crystal & symmetry & method & electrons per atom (filled shells, La 5d) & band centre from the Fermi level (filled shells, La 5d) [eV] & electrons per atom (filled shells, La 4f) & band centre from the Fermi level (filled shells, La 4f) [eV] & electrons per atom (filled shells, Au 5d) & band centre from the Fermi level (filled shells, Au 5d) [eV] \\
\hline
Au4La5Zn & #123 & DFT-r2SCAN & 2.3 & -2.19 & 0.2 & -1.83 & 9.6 & -4.84 \\